* 1T-SnSe2, sheet, 1L nanosheet: r²SCAN+rVV10 electron affinity (EA) 5.27 eV [experiment: SnSe2 (P-3m1): electron affinity 5.18 eV (n-type)]
* CdZnPF(11-20) surface (space group P-6m2), 4.0 Å slab: PBEsol electron affinity (EA) 3.80 eV
* MgZn2O3 (magnesium zinc oxide) (space group Imm2), (010) face, 19.4 Å slab: r2SCAN electron affinity (EA) 4.27 eV
* In2AlAs3 (indium aluminum arsenide) (space group P3m1), (11-20) face, 8.5 Å slab: PBE electron affinity (EA) 4.00 eV
* MgSiN2 (space group P3m1), (11-20) surface, 7.8 Å film: PBE0@PBE electron affinity (EA) 2.40 eV
* Sb2SeTe2 (space group R3m), sheet, N = 2 layers: PBE+D4 (remark: doubtful) electron affinity (EA) 4.90 eV
* Mg5Se2Te3(100) surface (space group C2/m), 18.3 Å slab: rSCAN electron affinity (EA) 3.79 eV
* MgZn4SSe4(11-20) surface (space group R3m), 4.0 Å slab: BLYP electron affinity (EA) 2.80 eV
* Hg3O2Cl2(001) surface (space group P21/c), 9.6 Å slab: PBE+D4 (remark: doubtful: the cells may differ in a second way, such as a distortion that only some of them made, so their differences needn't come from the stated change) electron affinity (EA) 5.15 eV
* PbGe3S4, sheet: LDA (remark: doubtful) electron affinity (EA) 2.94 eV
* Cd5S2Se2Te(100) surface (space group Imm2), 8.6 Å slab: r2SCAN electron affinity (EA) 4.03 eV
* ScInO3 (scandium indium oxide) (space group R-3), (0001) face, 4.7 Å slab: RPBE electron affinity (EA) 2.67 eV
* Bi2SSeTe (space group R3m), sheet, N = 2 layers: PBE+D3 (remark: doubtful) electron affinity (EA) 4.64 eV
* TiSn3S7Se, v(Sn)× (next to 5 S and 1 Se) in a sheet, supercell of 36 atoms: SCAN (remark: doubtful) electron affinity (EA) 5.62 eV
* Ge2Sb2Te5(010) surface (space group Cm), 12.2 Å slab: PBEsol electron affinity (EA) 3.99 eV
* AlNbO4 (space group Pbcn), (010) surface, 5.6 Å film: r2SCAN electron affinity (EA) 3.41 eV